Calculated properties

formula, space group, case, method, remark, result
cubic RuSi, Pm-3m, "solute Cr atoms, element-rich limits at μi = μi(pure element) or where a vacancy formation energy reaches zero, other compounds neglected", RPBE on r²SCAN geometries, the same calculation in r2SCAN missed its lab check, "equilibrium activation energy Q for diffusion via Si vacancies in the Ru-rich limit, measured from its lowest-energy site 3.75 eV; equilibrium activation energy for diffusion by the Si vacancy mechanism, relative to its most stable site (Si-rich limit) 5.17 eV"
cubic Y2O3, Ia-3, "vacancy-Si pair (V_O–Si_Y), defect charge -1, Y site with CN = 6, host d(Y–O) = 2.25–2.33 Å", r2SCAN, -, "O Bader charge (one atom, 2.2 Å from the defect center) -1.59 e; O Bader charge (one atom, 2.3 Å from the defect center) -1.58 e; ⟨q_Bader⟩ over 2 O atoms at 2.9 Å from the defect centre -1.44 e; Y Bader charge (one atom, 3.0 Å from the defect center) 2.05 e; ⟨q_Bader⟩ over 2 Y atoms at 3.1 Å from the defect centre 2.10 e; O Bader charge (one atom, 3.5 Å from the defect center) -1.46 e"
OH-terminated α-Al2O3(0001) with 15.3 bridging OH nm⁻², -, "band of the O-H stretch of hydrogen-bonded OH bonded to two Al and Hf (one mode per cell) at the reacting site after the step O-H* + O-Hf(OH)3* → (O)2Hf(OH)2* + H2O (earlier: HfCl4 binds at O-H and loses Cl as HCl, then H2O replaces the grafted group's Cl with OH, releasing HCl (three times)), simulation cell of 1.4 nm²", r²SCAN+rVV10, not checked against measurements; the product may have lower forms, IR band intensity per simulation cell (electric field along the surface normal) 1.1 km/mol
the aqueous cleavage of the Si-O bond of Si(OH)3-OTi(OH)3 (a cluster model of a silicate of Ti) by HF with H3O⁺, -, "3 further explicit waters, etchant at 1 mol/L, its parts already together, associative path", ωB97M-V/SMD//B3LYP-D4, "this method missed its lab check; includes the metal's uptake of water; the metal may hold too few waters; forms with a further bridge, which can be much lower, were left out", "ΔG(separated reactants → reactant complex) at 25 °C -27.7 kJ mol⁻¹; ΔG‡(TS1) vs. separated reactants (Si–F formation + H transfer, 25 °C) 2.2 kJ mol⁻¹; Gibbs free energy of the intermediate (adduct) relative to the separated reactants at 25 °C -32.8 kJ mol⁻¹; ΔG(isolated reactants → transition state 2) for cleavage of the Si–O bond at 25 °C -12.8 kJ mol⁻¹; G_rel of the product complex (25 °C, reference: infinitely separated reactants) -26.7 kJ mol⁻¹"
reaction Pt(CH3)2(CO)2* → Pt(CH3)(CO)2* + CH3* on Si-terminated PtSi(011) (axes b < a < c) precovered with 2.5 H per nm², -, A = 1.58 nm², harmonic transition-state theory on RPBE//rev-vdW-DF2, "it may split as it lands; may be too fast, as any rise to the separated fragments isn't counted", decadic logarithm of the forward rate coefficient in s⁻¹ at 200 °C 8.4; decadic logarithm of the forward rate coefficient in s⁻¹ at 300 °C 9.1; decadic logarithm of the forward rate coefficient in s⁻¹ at 400 °C 9.5
Ge(OH)3-OH(aq) hydrolysis via Ge–O scission, -, "competing associative path, not the lowest found, 3 extra explicit waters, pure water", LC-ωPBE-D3(BJ)/SMD//B3LYP-D4, this method missed its lab check, Δ‡G at 25 °C (greatest increase from the reactants or any preceding local minimum) 64.5 kJ mol⁻¹
bare hexagonal La2O3(0001), -, "C atom (bonded to H and 2 C; one of 3 alike) of intact adsorbed aniline, coverage 0.83 per nm²", r²SCAN ΔSCF on r²SCAN+rVV10 geometries, "not checked against measurements; a little less sure, as it converged slowly", "ΔEB C 1s vs. gas-phase aniline C bonded to H and 2 C, mean over 3 such atoms -0.33 eV; final-state (screening) part of the C 1s shift (relative to C bonded to H and 2 C in gaseous aniline, a mean over 3 such atoms) -1.22 eV"
OH-terminated α-cristobalite SiO2(101) with 4.9 single Si-OH groups per nm², -, "band of the symmetric Mo-Cl stretch of Cl bonded to Mo (mixed with the skeletal bend at Mo bonded to two Cl and three O; torsion of OH bonded to Si; one mode per cell) at the reacting site after the step O-MoOCl3* + H2O → O-MoOCl2(OH)* + HCl (earlier: MoOCl4 binds at O-H and loses Cl as HCl), simulation cell of 1.6 nm²", PBEsol, the product may have lower forms, average length of the stretching bonds 2.366 Å
F interstitial at the coincidence-site-lattice interface between IrAl(110) and Ta-terminated TaN(0001) with the WC structure, -, "one impurity atom per 1.14 nm², near-coincidence match of 9:16 surface cells, in-plane rotation 5.9°, misfit accommodated by straining TaN -0.4% and -4.2%", r2SCAN, "not checked against measurements; an idealized interface, with no sites tried inside the TaN", "segregation energy of the most favorable segregation site, with respect to an interstitial site in bulk IrAl (negative for binding) -2.90 eV"
"zinc-blende ZnS(110), with one H2S for each top Zn, a third of them split into SH and H", -, "O atom (in HO2; bonded to O, and to S of the surface) of reacted O3 (split into HO2 (with H from the slab, on S) and HOS (with SH from the slab, on Zn)), coverage 0.82 per nm²", HSE06 ΔSCF on r²SCAN+rVV10 geometries, "not checked against measurements; the surface is metastable, as it has a lower form; other products may be lower; less sure, as electrons probably drifted into a level that the hole pulls down", O 1s binding energy shift relative to O bonded to O in gas-phase O3 -2.18 eV
reaction Ni(CH2CHCH2)2* → Ni(CH2CHCH2)* + CH2CHCH2* on Ni-terminated δ-Ni2Si(100) (axes b < a < c) precovered with 7.6 H per nm², -, A = 1.05 nm², optB88-vdW//rev-vdW-DF2, the same calculation in rev-vdW-DF2 missed its lab check on clean surfaces' barriers, transition-state energy relative to the adsorbed reactant 0.05 eV; ETS relative to the gas-phase reactant -2.39 eV
protolytic elimination of HCl from GeCl4 + CH3C(O)OH to form GeCl3OC(CH3)(O) in the gas phase, -, -, r²SCAN-D4//ωB97X-D3(BJ), -, enthalpy of reaction at 298 K 28.2 kJ mol⁻¹
t-HfO2:La (P42/nmc) with 12.5% La on the cation sublattice and 3.12% charge-compensating V_O on the O sublattice, -, "in-plane lattice fixed to the polar phase's (111) plane at 0% biaxial strain, most stable orientation of this phase, one Hf28La4O62 special quasirandom structure", r2SCAN, "not checked against measurements; the tetragonal cell is distorted, and is tetragonal only on average; nearer to cubic than to tetragonal", calculated energy gap (counting any defect levels) 4.56 eV
gas-phase protolysis Ti(CH3)2Cp2 + HI → Ti(CH3)Cp2I + CH4, -, -, PBE0-D3(BJ)//ωB97X-D3(BJ), the same calculation in ωB97M-V missed its lab check on activation energies, enthalpy change at 298 K from the separated reactants to the singlet activated complex of step 2 of 2 -57.0 kJ mol⁻¹
unsupported 8-cation-layer (011) slab cleaved from ferroelectric o-HfO2 (Pca21), -, "polar axis [001], F-substituted surfaces, 3 O per 37 Å² on each face exchanged for 2 F apiece", r²SCAN+rVV10, not checked against measurements; the bare film is only metastable, "IE shift vs. bare film (from bulk Ev, avg. of both faces) 2.98 eV"
Mo substituting for one Si atom at a depth of 5.0 Å in Ni/Si-terminated NiSi(010), -, axes chosen so that b < a < c, RPBE on rescaled rev-vdW-DF2 geometries, the same calculation in rev-vdW-DF2 missed its lab check on pure metals, Mo-for-Si substitution energy vs. solid molybdenum and silicon 2.80 eV
a single Ta adatom on Au(111), -, -, RPBE, "the same calculation in r2SCAN+rVV10 missed its lab check on barriers; the adatom is metastable, as it's lower once it enters or rearranges the surface", hopping barrier along the easiest diffusion direction 0.036 eV; Ea for exchange with a surface atom 0.027 eV
amorphous oxide of Ga and Zn in the atomic ratio 2:1, -, "O atom (bonded to 2 Ga and 1 Zn; 2.51 Å from the defect) at an O vacancy holding one H (charge -1; as H on metal; the missing O was bonded to 3 Ga; nearest metals Ga at 1.6 Å, Ga at 1.7 Å, Ga at 2.2 Å, Zn at 3.3 Å and Ga at 3.5 Å)", LAK on r²SCAN geometries, "such values missed their lab check; a learned potential made the glass; metals trap two of the electrons; the sign means little, as η is near 1", ¹⁷O quadrupolar coupling constant C_Q 4.92 MHz
chlorine-passivated Si(111) surface with one Cl per outermost Si atom, -, "C atom (in CF2; bonded to 2 F, and to Cl and Si of the surface) of reacted CF2 (turned into CClF2 (with Cl from the slab, on Si)), adsorbate coverage of 0.87 per nm²", r²SCAN on r²SCAN+rVV10 geometries, other products may be lower, "Bader atomic charge q(C) in the electronic ground state 0.81 e; C Bader charge (core-hole state, incl. hole charge) 0.24 e; number of electrons gained by the adsorbate on core-hole formation from Bader analysis, which overestimates the charge transfer 0.79"
β-Si3N4, -, "H-O pair (H_i–O_N), on N bonded to 3 Si at 1.73 Å on average, magnetization 1 μB per cell at charge -1 and 0 μB per cell at charge -2, not the lowest-energy form at charge -2", HISS + one-dimensional multiphonon theory with HSE06 coupling, "one charge is never the lowest (negative U); a lower electronic state was found; the pair isn't bound at some charges; such values missed their lab check badly, and real capture can be far faster", "direct non-radiative multiphonon capture cross-section for electrons at room temperature, defect initially in charge state -1 2.2e-21 cm²"
"Be/Ge co-doped zinc-blende AlN (8.33% Be and 8.33% Ge, as fractions of cation sites)", -, "0 GPa, Al40Be4Ge4N48 quasirandom supercell, single configuration", HSE06 on r²SCAN+rVV10 geometries, this method missed its lab check, calculated energy gap (counting any defect levels) 3.98 eV
amorphous In-Ga oxide (In:Ga = 1:5), -, "O atom (bonded to 3 Ga; 2.63 Å from the defect) at an O vacancy with one H 3.2 Å away (charge -1; as H on metal; the missing O was bonded to 3 Ga; the metals nearest to the vacant site are Ga at 1.6 Å, In at 1.8 Å, Ga at 2.1 Å, Ga at 3.1 Å and Ga at 3.4 Å)", HSE06 on r²SCAN geometries, "such values missed their lab check; a learned potential made the glass; metals trap two of the electrons, and in HSE06 such forms are almost never as stable as charge +1", ¹⁷O quadrupolar coupling constant C_Q 6.04 MHz
unmodified ZrO2(001) in the monoclinic phase, -, "ordered monolayer of the amine C18H39N (R-NH2 → RNH2*, R = octadecyl), molecules packed at 3.73 per nm², 1 to a cell", r²SCAN+rVV10 on rev-vdW-DF2 geometries, not checked against measurements; the surface may rebuild to a lower form, energy of reaction per attached molecule starting from the unfunctionalised substrate and the gas (negative if downhill) -3.02 eV
wurtzite ZnO, -, "S-Na pair (S_O–Na_Zn), spin-1/2 defect with charge 0 in a roughly C_3v configuration", DD-PBE0 on HSE06 geometries, this charge is never the stable one, net unpaired spin on all sodium atoms combined 0.03 electrons; net unpaired spin on all oxygen atoms combined 0.30 electrons; net unpaired spin on all sulfur atoms combined 0.64 electrons; net unpaired spin on all zinc atoms combined 0.04 electrons